First-principles data

* a-InGaZnO4 (cooling rate 3 K/ps), O atom (bonded to 1 In, 1 Ga and 2 Zn; 2.92 Å from the defect) at interstitial H (charge -1; as a hydroxyl; nearest metals Ga at 2.4 Å, Ga at 2.4 Å, Zn at 2.5 Å, In at 3.1 Å and In at 3.2 Å): DFT (r2SCAN) (remark: not checked against measurements; a learned potential made the glass; metals trap two of the electrons, and in HSE06 such forms are almost never as stable as charge +1; includes a lasting rearrangement of the glass; without the cell's charged background, about 0.2 eV higher per unit of positive charge; with the core hole its sign may differ) initial-state O 1s core-level shift (CLS) from the mean O binding energy in the defect-free film 0.54 eV, defect-induced initial-state shift in the O 1s binding energy of the same atom 0.30 eV